Calculated properties

1. Ga2O3 with an amorphous structure, O atom (bonded to 3 Ga; 2.38 Å from the defect) at interstitial H (charge -1; as H on metal; nearest metals Ga at 1.5 Å, Ga at 2.9 Å, Ga at 2.9 Å, Ga at 3.0 Å and Ga at 3.0 Å): r2SCAN (remark: not checked against measurements; a learned potential made the glass; usually not the lowest form at this charge; includes a lasting rearrangement of the glass; without the cell's charged background, about 0.2 eV higher per unit of positive charge; with the core hole its sign may differ) initial-state contribution to the O 1s binding energy shift from the average over O atoms in the defect-free film 0.08 eV, initial-state contribution to the O 1s binding energy shift, referenced to the same atom with no defect present 0.06 eV
2. aqueous [Cu(C2H3O2)(H2O)], linear, singlet, ligand bound by 1 carboxyl O; ligand, in any protonation state: acetate: ωB97M-V/SMD//B3LYP-D4 with 12 explicit outer waters net intrinsic atomic orbital charge of the outer-sphere water molecules -0.03 e
3. free-standing α-Al2O3(10-10) thin film (corundum, R-3c, 12 cation layers), indices based on a 4.8 × 4.8 × 13.0 Å unit cell, +2% in-plane biaxial strain, no adsorbates: r2SCAN+rVV10 (remark: not checked against measurements) interlayer spacing between cation layers 1 and 2 (numbered from the surface, averaged over both faces) 0.925 Å, interlayer spacing between cation layers 2 and 3 (numbered from the surface, averaged over both faces) 1.579 Å, interlayer spacing between cation layers 3 and 4 (numbered from the surface, averaged over both faces) 1.276 Å, interlayer spacing between cation layers 4 and 5 (numbered from the surface, averaged over both faces) 1.389 Å, interlayer spacing between cation layers 5 and 6 (numbered from the surface, averaged over both faces) 1.337 Å, interlayer spacing between cation layers 6 and 7 (numbered from the surface, averaged over both faces) 1.370 Å
4. amorphous-phase ZrO2, one Kr atom: transition-state theory on r2SCAN on r2SCAN+rVV10 geometries (remark: not checked against measurements; a learned potential made the glass; may be too low, as a cell with no path isn't counted; uncertain by an order of magnitude or more; a real film may be far more permeable; in some cells a lower path may be missing, or one of the path's saddles is unconfirmed, so the barrier may be too low) median log10 gas permeability over 4 cells (mol·m⁻¹·s⁻¹·Pa⁻¹, dilute limit, 25 °C) -126.4, median log10 gas permeability over 4 cells (mol·m⁻¹·s⁻¹·Pa⁻¹, dilute limit, 200 °C) -85.0, median log10 gas permeability over 4 cells (mol·m⁻¹·s⁻¹·Pa⁻¹, dilute limit, 400 °C) -64.1
5. clean (110) surface of tungsten, isopropoxodimethylaluminium adsorbed on a full inhibitor layer of acetylacetone (enol) (bound by Hacac → C5H7O2* + ½ H2; 2.7 per nm²), less one molecule per cell,, A = 1.48 nm² per cell: r2SCAN+rVV10 minimum interatomic distance between O of the adsorbed molecule and W of the substrate surface 2.13 Å, minimum interatomic distance between Al of the adsorbed molecule and W of the substrate surface 2.72 Å, h(Al) of the precursor above the uppermost heavy atom of the unperturbed layer -1.0 Å
6. gas-phase dissociation GeCl2(py)⁺ → GeCl(py) + Cl⁺, py: pyridine: ωB97M-V//ωB97X-D3(BJ) (remark: not checked against measurements) D(0 K) 9.02 eV
7. Ta2Si (space group I4/mcm), r2SCAN-relaxed structure: HSE06 Sharvin conductance per unit area through the (001) plane 0.506 ×10¹⁵ S/m², Sharvin conductance per unit area through the (100) plane 0.411 ×10¹⁵ S/m², Sharvin conductance per unit area through the (110) plane 0.418 ×10¹⁵ S/m², Sharvin conductance per unit area through the (101) plane 0.466 ×10¹⁵ S/m², Sharvin conductance per unit area through the (111) plane 0.469 ×10¹⁵ S/m²
8. pristine (110) facet of Mo, ordered monolayer of the thiol C4H10S (R-SH → RS* + ½ H2, R = butyl), grafting density 4.77 molecules/nm², 1 per simulation cell: BEEF-vdW on rev-vdW-DF2 geometries (remark: this kind of calculation missed its lab check; such changes were mostly too negative) ΔΦ -2.08 eV